{"compound": "amorphous InGaZnO4 of low density (5.24 g/cm³)", "system": "O atom (bonded to 1 In, 1 Ga and 1 Zn; to 2 In and 1 Ga without the defect; 2.34 Å from the defect) at an O vacancy (charge +2; the missing O was bonded to 2 Ga and 2 Zn; nearest metals Zn at 1.8 Å, Zn at 2.5 Å, Ga at 2.5 Å, Ga at 2.6 Å and Zn at 3.5 Å)", "method": "HSE06 on r2SCAN geometries", "remark": "such values missed their lab check; a learned potential made the glass; includes a lasting rearrangement of the glass", "quadrupole coupling C_Q of ¹⁷O [MHz]": 6.01}